{"formula": "amorphous SiO2 of low density", "case": "one Cl2 molecule, at one cell's bottleneck, in a ring of 10 Si and 10 O atoms, centred 2.81 Å from the nearest atom of the undisturbed glass, closest contact Cl to O 2.98 Å", "xc": "r²SCAN on r²SCAN+rVV10 geometries", "remark": "not checked against measurements; the glass is a bond-switching model", "barrier to permeation (highest point of the easiest path through the glass, relative to the free gas) [eV]": 0.16, "barrier to diffusion (highest point of the easiest path through the glass, relative to the lowest site) [eV]": 0.41}
{"formula": "organosilica glass (SiCOH) with Si:CH3 = 3:1 (model composition Si30C10O55H30)", "case": "one triplet O2 molecule, one supercell's bottleneck, ring window of 11 Si + 11 O atoms, centered 1.31 Å from the nearest atom of the guest-free host, minimum contact distance d(O–H) = 2.35 Å", "xc": "r²SCAN+rVV10", "remark": "not checked against measurements; the glass is a bond-switching model; the search can miss sites where the gas takes an electron or reacts", "barrier to permeation (highest point of the easiest path through the glass, relative to the free gas) [eV]": 0.31, "barrier to diffusion (highest point of the easiest path through the glass, relative to the lowest site) [eV]": 0.57, "zero-point correction to the barrier to permeation [eV]": 0.04}